Simulation summary

Q: What does mBJ give for AcCuF6 (R-3m) (remark: not the ground state)?
A: The net magnetic moment is 0.25 μB per atom.

Q: What does hybrid DFT (HSE06) give for AgCo2Pd (P2_1/m) (on the lattice of Co2NiPd)?
A: The net magnetic moment is 1.07 μB per atom.

Q: What does PET-MAD-S 1.6+D3(BJ) (machine-learned potential) give for AlGa3SSe3 (P3m1)?
A: The volume is 23.7 Å³ per atom.

Q: What does HSE06+D3 give for C24H15F6O8BiS8 (P-1)?
A: The calculated band gap is 0.88 eV.